Q: What does r²SCAN give for an O vacancy near the interface of monoclinic HfO2(001) on amorphous SiO2 (3.5 Å into the monoclinic HfO2 from interface 2, at a site bonded to 3 Hf) (remark: one site in one model; a nearby site is lower; a lower state of another sort isn't counted; the same calculation in HSE06 missed its lab check)?
A: The Hubbard U of the defect level, U_eff, with q = 0 as the middle charge state is 1.19 eV.